Calculated properties

Calculations on CeSn3 (space group Pm-3m) with r2SCAN yield a spin magnetic moment of Ce of 0.94 μ_B.

Calculations on cerium(III) vanadate (space group I4$_1$/amd) with r²SCAN+D3 yield a spin magnetic moment of Ce of 0.85 μ_B.

When CeCu2Si2 (I4/mmm) is measured, the ordered moment is 0.1 μB (ThCr2Si2 type, for Ce, A-type, slight Si excess, spin-density wave, approximate). With HSE06, we obtain for CeCu2Si2 (space group I4/mmm) a spin magnetic moment of Ce of 0.97 μ_B.

Calculations on CeNi$_2$Al$_3$ (space group P6/mmm) with optB88-vdW yield a spin magnetic moment of Ce of 0.00 μ_B.